Computed values

Task: estimate the PBE+U result for the (11-20) surface of CdMnTe2 in P3m1 (9.0 Å film) (remark: not the ground state; doubtful: it includes the strain energy of another functional's geometry).
Answer: surface energy γ 0.21 J/m^2

Task: estimate the GGA-PBEsol result for the (010) surface plane of Pt2Mo-type VNi₂ in Immm (film thickness 8.8 Å).
Answer: average nearest-neighbor distance ⟨dNN⟩ 2.459 angstrom, vertical distance between the film's topmost and bottommost nuclei 7.041 angstrom and closest atom–atom distance 2.427 angstrom